Computed values

Calculations on the (1 1 0) face of tetragonal HfN2Ti [No. 123] (4.4 Å thick film) with DFT-PBEsol (remark: doubtful: it includes the strain energy of another functional's geometry) yield a γ_surf of 1.8 J/m^2.

With WC, we obtain for the (0001) face of hcp gadolinium (8.7 Å thick film) (remark: doubtful: it includes the strain energy of another functional's geometry) a γ_surf of 1.0 J/m^2.

With r2SCAN+SOC, we obtain for the (100) surface of Ru5Rh2 [C2/m] (4.4 Å film) (remark: doubtful: it includes the strain energy of another functional's geometry) a γ_surf of 2.8 J/m^2.

Calculations on the (100) surface of GaB2N3 [Imm2] (5.4 Å film) with DFT-r2SCAN yield a γ_surf of 1.7 J/m^2.